Calculated properties

Calculations on CsPbHgBr₃ in C2/m with r²SCAN+rVV10 yield an atomic volume of 36 Å3/atom.